Computed values

formula, space group, case, functional, remark, magnetization M [μ_B/atom], experiment
Y6Co4NiPd, I4/mmm, +1.2% uniaxial strain along [100], PBEsol, -, 0.17, -
V3S3SeTe2, Cm, on the lattice of Mo3S3SeTe2, PBEsol, -, 0.25, -
VSe, P6_3/mmc, -1.6% biaxial strain in the (0001) plane, HSE06, not the ground state, 1.50, -
TaV2Pd9, P-3m1, -, HSE06, -, 0.34, -
TiCrNiAl, F-43m, -, AM05, -, 0.27, -
FeNi4, Immm, "+3% biaxial strain in the (100) plane, other dimensions held", PBEsol, -, 1.05, "unstrained FeNi4 (fcc, Fm-3m): saturation moment per atom 1 μB (0 K)"
NaCrTiS4, Cm, -, HSE06, -, 0.43, -
VPd3, Pm-3m, -, r²SCAN+SOC, -, 0.33, -
Fe2Si, P-3m1, +1.5% shear strain between [0001] and [11-20], PBEsol+SOC, -, 0.67, -
PuCl3, P6_3/m, +1.5% biaxial strain in the (0001) plane, PBEsol, -, 1.25, -
Dy2CN2O2, P-3m1, on the lattice of La2CN2O2, HSE06, -, 1.43, -
LaMnSbO6, P312, -, mTASK, -, 0.33, -
MgMnC2O6, R-3, -0.5% biaxial strain in the (10-10) plane, M08-SO, -, 0.50, -
AgMnInTe3, P1, +1.5% biaxial strain in the (100) plane, HSE06, -, 0.00, -
Ti3Ga2, R-3m, -, PBEsol, -, 0.14, -
La2Mn4AlGa3C2, I4mm, -, PBEsol, -, 0.24, -
WFe4, I4/mmm, -, SCAN, -, 1.78, -
ErTeF, P4/nmm, -, WC, -, 0.89, -
Sn2MoSiO6, R3, -, rVV10, -, 0.20, -
La2Mn4Al3GaC2, I4mm, -, PBEsol, -, 0.25, -
TiCo5, P-62m, -, mBEEF, doubtful, 1.04, -
Cu2MnZrS4, Fmm2, -, PBEsol, -, 0.00, -
scheelite ErVO4, -, -, PBEsol, -, 0.50, -
CdCuO2, I-42d, -, PBEsol, -, 0.23, -
VFeCoSn, F-43m, -, PBEsol, -, 0.50, -
EuSc2O4I, P4/mmm, -, LDA+U, -, 0.75, -
Ag3Co, I4/mmm, -, r²SCAN+rVV10, not the ground state, 0.49, -
Mn2FePb, F-43m, -, HSE03, not the ground state, 2.94, -
Mg3Pt6Co2Ni, C2/m, -, PBEsol+SOC, -, 0.41, -
TaVPt6, Cmmm, -, MS-PBEl, -, 0.14, -
V3Ge2Sn, P3m1, -, HSE06, doubtful, 0.24, -
Ni2Pd7, Fmmm, -, PBEsol, doubtful: two programs disagree under PBEsol, 0.44, -